DFT results

According to r2SCAN+rVV10, cubic Rb2NaLuCl6 (space group Fm-3m) has a Rb 4p electron count per atom (filled states) of 6.0, an occupied Rb 4p band centre relative to the VBM of -8.67 eV, a Lu 5d electron count per atom (filled states) of 1.8, a Lu 4f electron count per atom (filled states) of 14, an occupied Lu 4f band centre relative to the VBM of -2.34 eV and a Cl 3p electron count per atom (filled states) of 5.6.
According to r2SCAN+rVV10, Cs2CuNbS4 (space group Fddd) has a Cs 5p electron count per atom (filled states) of 6.0, an occupied Cs 5p band centre relative to the VBM of -8.19 eV, a Cu 3d electron count per atom (filled states) of 9.6, an occupied Cu 3d band centre relative to the VBM of -2.03 eV, a Nb 4d electron count per atom (filled states) of 4.0 and a S 3p electron count per atom (filled states) of 4.8.
At the r2SCAN+U level, monoclinic Cs3Tl2PuO6 (space group C2/m) shows a Cs 5p electron count per atom (filled states) of 5.9, an occupied Cs 5p band centre relative to the VBM of -7.65 eV, a Tl 6s electron count per atom (filled states) of 1.8, an occupied Tl 6s band centre relative to the VBM of -3.19 eV, a Tl 6p electron count per atom (filled states) of 0.7 and an occupied Tl 6p band centre relative to the VBM of -1.99 eV.
At the DFT-r2SCAN level, triclinic Pd13Sb2 (space group P-1) shows a Pd 4d electron count per atom (filled states) of 9.4, a centroid of the occupied Pd 4d PDOS (E_F = 0) of -2.57 eV, a Sb 5s electron count per atom (filled states) of 1.5, a centroid of the occupied Sb 5s PDOS (E_F = 0) of -10.36 eV, a Sb 5p electron count per atom (filled states) of 3.0 and a centroid of the occupied Sb 5p PDOS (E_F = 0) of -4.85 eV.
According to DFT-r2SCAN, orthorhombic ScPd5Pt6 (space group Immm) has a Sc 3d electron count per atom (filled states) of 1.8, a centroid of the occupied Sc 3d PDOS (E_F = 0) of -3.00 eV, a Pd 4d electron count per atom (filled states) of 9.3, a centroid of the occupied Pd 4d PDOS (E_F = 0) of -2.75 eV, a Pt 5d electron count per atom (filled states) of 9.0 and a centroid of the occupied Pt 5d PDOS (E_F = 0) of -3.10 eV.
According to DFT-r2SCAN, TlCuZrS3 (space group Cmcm) has a S 3p electron count per atom (filled states) of 4.7 and an occupied S 3p band centre relative to the VBM of -3.28 eV.
According to DFT-r2SCAN, Cr2N (space group P21/c) has a Cr 3d electron count per atom (filled states) of 4.8, a centroid of the occupied Cr 3d PDOS (E_F = 0) of -2.63 eV, a N 2p electron count per atom (filled states) of 4.2 and a centroid of the occupied N 2p PDOS (E_F = 0) of -6.26 eV.
According to r2SCAN+rVV10, triclinic AuSnF6 (space group P-1) has an Au 5d electron count per atom (filled states) of 9.1, an occupied Au 5d band centre relative to the VBM of -1.93 eV, a Sn 5s electron count per atom (filled states) of 0.5, an occupied Sn 5s band centre relative to the VBM of -7.50 eV, a Sn 5p electron count per atom (filled states) of 0.6 and an occupied Sn 5p band centre relative to the VBM of -5.04 eV.